amorphous InGaZnO4 of low density (5.53 g/cm³), In atom (neighbours O at 2.04, 2.13, 2.13, 2.17 and 2.17 Å; nearest metal Zn at 3.01 Å; 4.26 Å from the defect) at an O vacancy with one H 2.6 Å away (charge 0; as H on metal; the missing O was bonded to 1 Ga and 3 Zn; the metals nearest to the vacant site are Ga at 2.0 Å, Zn at 2.3 Å, Zn at 2.6 Å, Zn at 2.8 Å and Zn at 3.3 Å); HSE06 on r2SCAN geometries (remark: a learned potential made the glass; the structure isn't a minimum in HSE06; it may ionize in a larger cell; this form is never the stable one in HSE06); net s spin on the atom (in its PAW sphere): 0.010 electrons; net p spin on the atom (in its PAW sphere): 0.002 electrons; net d spin on the atom (in its PAW sphere): 0.000 electrons
amorphous In-Ga-Zn oxide (In:Ga:Zn = 5:1:6), H atom (neighbours Zn at 1.72 Å (which has 3 O), Zn at 1.79 Å (3 O); nearest O at 2.59 and 2.70 Å) at an O vacancy holding one H (charge 0; as H on metal; the missing O was bonded to 1 In, 1 Ga and 2 Zn; nearest metals Ga at 1.6 Å, In at 2.0 Å, Zn at 2.6 Å, Zn at 2.7 Å and Zn at 2.7 Å); HSE06 on r2SCAN geometries (remark: a learned potential made the glass; it may ionize in a larger cell; this form is never the stable one in HSE06); net s spin on the atom (in its PAW sphere): 0.026 electrons
amorphous In-Ga mixed oxide with a molar In-to-Ga ratio of 1:5, In atom (neighbours O at 2.05, 2.09, 2.13, 2.18, 2.30 and 2.36 Å; nearest metal Ga at 2.99 Å; 2.71 Å from the defect) at an O vacancy with one H 3.1 Å away (charge 0; as a hydroxyl; the missing O was bonded to 1 In and 2 Ga; the metals nearest to the vacant site are Ga at 1.5 Å, Ga at 1.5 Å, Ga at 3.0 Å, In at 3.0 Å and In at 3.4 Å); LAK on r2SCAN geometries (remark: a learned potential made the glass; this form is never the stable one in HSE06); net s spin on the atom (in its PAW sphere): 0.001 electrons; net p spin on the atom (in its PAW sphere): 0.000 electrons; net d spin on the atom (in its PAW sphere): 0.001 electrons
amorphous In-Ga-Zn-O (In:Ga:Zn = 1:4:1), Ga atom (neighbours O at 1.88, 1.90 and 1.98 Å; H at 2.16 Å; nearest metal Ga at 2.64 Å; 1.57 Å from the defect) at an O vacancy with one H 2.2 Å away (charge 0; as H on metal; the missing O was bonded to 3 Ga; the metals nearest to the vacant site are Ga at 1.6 Å, Ga at 1.7 Å, Ga at 2.4 Å, Ga at 3.7 Å and Ga at 3.7 Å); DFT (r2SCAN) (remark: a learned potential made the glass; this form is never the stable one in HSE06); net s spin on the atom (in its PAW sphere): 0.083 electrons; net p spin on the atom (in its PAW sphere): 0.068 electrons; net d spin on the atom (in its PAW sphere): 0.007 electrons
amorphous Ga-Zn mixed oxide with a molar Ga-to-Zn ratio of 2:1, Ga atom (neighbours O at 1.80, 1.81, 1.90 and 1.96 Å; nearest metal Zn at 2.89 Å; 4.81 Å from the defect) at an O vacancy (charge +1; the missing O was bonded to 2 Ga and 1 Zn; nearest metals Ga at 1.7 Å, Zn at 2.3 Å, Ga at 3.1 Å, Ga at 3.3 Å and Ga at 3.4 Å); LAK on r2SCAN geometries (remark: a learned potential made the glass; it may ionize in a larger cell; this form is never the stable one in HSE06); net s spin on the atom (in its PAW sphere): 0.003 electrons; net p spin on the atom (in its PAW sphere): 0.001 electrons; net d spin on the atom (in its PAW sphere): 0.000 electrons
amorphous Ga-Zn mixed oxide with a molar Ga-to-Zn ratio of 5:1, Ga atom (neighbours O at 1.81, 1.82, 1.82 and 1.93 Å; nearest metal Ga at 2.87 Å; 3.09 Å from the defect) at an O vacancy with one H 2.2 Å away (charge 0; as H on metal; the missing O was bonded to 2 Ga and 1 Zn; the metals nearest to the vacant site are Ga at 1.8 Å, Ga at 2.0 Å, Zn at 2.4 Å, Ga at 3.1 Å and Ga at 3.1 Å); LAK on r2SCAN geometries (remark: a learned potential made the glass; this form is never the stable one in HSE06); net s spin on the atom (in its PAW sphere): -0.002 electrons; net p spin on the atom (in its PAW sphere): -0.004 electrons; net d spin on the atom (in its PAW sphere): 0.000 electrons
amorphous In-Ga mixed oxide with a molar In-to-Ga ratio of 1:1, O atom (neighbours Ga at 1.85 Å (which has 4 O), Ga at 1.89 Å (4 O), In at 2.15 Å (3 O); 3.87 Å from the defect) at an O vacancy holding one H (charge 0; as H on metal; the missing O was bonded to 3 In and 1 Ga; nearest metals Ga at 2.1 Å, In at 2.5 Å, In at 2.7 Å, In at 3.2 Å and In at 3.2 Å); LAK on r2SCAN geometries (remark: a learned potential made the glass; this form is never the stable one in HSE06); net s spin on the atom (in its PAW sphere): 0.006 electrons; net p spin on the atom (in its PAW sphere): 0.050 electrons
amorphous In-Ga-Zn-O (In:Ga:Zn = 1:2:1), H atom (neighbours Zn at 1.68 Å (which has 4 O), In at 2.02 Å (4 O); nearest O at 2.69 and 2.78 Å) at an O vacancy holding one H (charge 0; as H on metal; the missing O was bonded to 1 In, 1 Ga and 1 Zn; nearest metals Ga at 1.8 Å, Zn at 2.2 Å, In at 2.5 Å, Zn at 3.2 Å and Ga at 3.2 Å); HSE06 on r2SCAN geometries (remark: a learned potential made the glass; this form is never the stable one in HSE06); net s spin on the atom (in its PAW sphere): 0.009 electrons